First-principles data

compound, space group, theory, mean atomic volume [A^3/atom]
intermetallic HfTiNbGa, Cmm2, HSE, 18.0